[DFT-r2SCAN] monoclinic HfO2(-111), bare before 0.8 nm⁻² of HCl was added, recoil ejection of HfCl from the surface, HfCl with its shared ligands kicked outward normal to the surface, its Hf bonded to 6 surface O atoms and its Cl atoms making 2 bonds to surface Hf, Hf 1.82 Å under the uppermost atom, 1.31 nm², 0 K (remark: on a coarse k-mesh that may miss the band edges): calculated band gap of the slab (before the kick) = 4.57 eV